| Formula | System | Functional | Remark | Mean position of the majority-spin Mn d resonance in the conduction band with respect to the valence band top [eV] | Lower edge of the majority-spin Mn d band in the conduction band relative to the VBM [eV] | Upper edge of the majority-spin Mn d band in the conduction band, above the VBM [eV] | Filling of the majority-spin manganese d level in the conduction band [%] | Mn-projected weight of the spin-majority Mn d states in the conduction band [%] |
|---|---|---|---|---|---|---|---|---|
| heavily doped InGaZnO4 (R3m) in which 1.4×10²¹ manganese atoms per cm³ replace 11.1% of the gallium atoms | crystal with Ga and Zn in separate layers, periodic array of neutral dopants, at the undoped r2SCAN lattice, no spin-orbit coupling | LAK on r2SCAN geometries | not checked against measurements; the valence band edge is ill-defined | 2.50 | 2.41 | 2.53 | 0.0 | 62 |